DFT results

Calculations on a neutral Tc vacancy in TcBr3 (space group Pmmn) (32-atom cell) with r²SCAN yield a DOS within ~0.4 eV of EF of 0.949 states/eV per atom. With GGA-PBEsol, we obtain for the point defect Cd_Sn in hexagonal Zr5Sn3P (space group P63/mcm, hexagonal) (sublattice concentration 1/12) a DOS within ~0.4 eV of EF of 0.572 states/eV per atom. With HSE, we obtain for monoclinic FeMo3B4 (space group Pm, monoclinic) a DOS within ~0.4 eV of EF of 0.300 states/eV per atom, a DOS spin polarization near EF of -8.15 % and a highest spin moment of any atom of 3.054 Bohr magnetons. With optPBE-vdW, we obtain for a neutral S interstitial in Zr2S3 (space group P-31c) (40-atom cell) a DOS within ~0.4 eV of EF of 0.450 states/eV per atom. With GGA-PBEsol, we obtain for the point defect Zn_Au (next to 3 Mg and 6 Sc) in hexagonal MgScAu (space group P-62m, hexagonal) (sublattice concentration 1/9) a DOS within ~0.4 eV of EF of 0.806 states/eV per atom. With r²SCAN+SOC, we obtain for the point defect Sc_Y in rhombohedral Ca3LaY3Te8 (space group R-3m, rhombohedral) (sublattice concentration 1/6) a DOS within ~0.4 eV of EF of 0.354 states/eV per atom. With r²SCAN, we obtain for the point defect Zn_Al in trigonal Hf3RhCu2Al3 (space group P31m, trigonal) (sublattice concentration 1/9) a DOS within ~0.4 eV of EF of 0.604 states/eV per atom. With AM05, we obtain for Ti3Ru2NiGa2Al (space group Amm2) a DOS within ~0.4 eV of EF of 0.654 states/eV per atom. With GGA-PBEsol, we obtain for monoclinic Sr6LiMgIn4 (space group C2/m, monoclinic) a DOS within ~0.4 eV of EF of 0.707 states/eV per atom, a Hill-averaged shear modulus GH of 16.62 GPa, a Hill-averaged Young's modulus of 41.20 GPa, a mixing enthalpy with respect to Cmmm Sr3MgIn2 and Cmmm Sr3LiIn2 of -0.795 meV per atom, a Poisson's ratio νH in the Hill approximation of 0.239 and a longitudinal sound speed in the polycrystalline material of 3.365 km/s. Calculations on the point defect V_Hf× in orthorhombic HfNbN2 (space group Pbcm, orthorhombic) (calculated in a cell of 32 atoms) with BEEF-vdW yield a DOS within ~0.4 eV of EF of 0.344 states/eV per atom. Calculations on the point defect In_Au in orthorhombic HfZr2PtAu2Al3 (space group Amm2, orthorhombic) (sublattice concentration 1/8) with HSE yield a DOS within ~0.4 eV of EF of 0.251 states/eV per atom. Calculations on W substituting for Mo in TiMoN (space group P4/nmm) (1 in 8) with LDA yield a DOS within ~0.4 eV of EF of 0.581 states/eV per atom.